Computed values

r2SCAN meta-GGA run on BaFeN3 [C2/m], (010) surface, 8.9 Å film finished: net magnetization = 0.30 μB per atom
HSE06 hybrid DFT run on 1T-SnSe2 [P-3m1], Cu substituting for Sn, 1 in 9 finished: calculated energy gap between occupied and unoccupied states = 0.000 eV, net spin magnetic moment per cell = 1 μB, largest single-site spin moment (m_max) = 0.280 μB
SevenNet-l3i5 (machine-learned potential) run on Hf4 Ti1 Zr3 [Pmn2_1] finished: GH = 23.32 GPa, Young's modulus (Voigt–Reuss–Hill average) = 64.89 GPa, polycrystalline Poisson's ratio ν (Hill average) = 0.391, longitudinal wave speed cL in a polycrystal = 3.676 km s⁻¹, vt (polycrystal) = 1.553 km s⁻¹, θD from elastic constants = 185.9 K
r2SCAN meta-GGA run on GeSbTe3 [C2/m] finished: electronic density of states near the Fermi level (within about 0.4 eV) = 0.355 states/eV per atom
r2SCAN meta-GGA run on Ag4 Au1 Pd1 [C2/m] finished: volume per atom = 16.9 Å3/atom
DFT (PBEsol) run on Al7 Ba3 Mg2 [C2/m], point defect V_Mg⁰, vs. pure elements, 36 atoms/cell (remark: doubtful) finished: E_form = 1.03 eV
r2SCAN meta-GGA run on Bi2 F8 Fe1 [C2/m], point defect V_F⁰ (2-fold site), vs. pure elements, 33 atoms/cell finished: E_form = 4.78 eV
DFT (PBEsol) run on (11-20)-oriented F6 Pd1 Zn1 surface [R-3], 12.5-Å-thick slab finished: ionization potential (IP) = 8.50 eV
DFT (PBEsol) run on Co4 Cu1 Ti5 [P4/mmm] finished: incompressibility = 163 GPa
DFT (PBEsol) run on BaAu2SiSe4 [I222], Sn substituting for Si, 1 in 4 finished: calculated largest eigenvalue gap in the neighborhood of the Fermi level = 0.349 eV, calculated energy gap between occupied and unoccupied states = 0.349 eV
HISS run on Cd2 Hg2 Se5 Zn1 [I-4m2] finished: calculated smallest direct gap = 1.091 eV
r2SCAN meta-GGA run on In4 P3 Sb1 [Amm2], point defect As_Sb, 1 in every 4 substituted finished: cell length a = 4.271 Å, b = 17.07 Å, lattice parameter c = 12.07 Å, avg. dopant–NN distance (4 neighbors) = 2.633 Å, ΔV_atom/V_atom = -1.338 %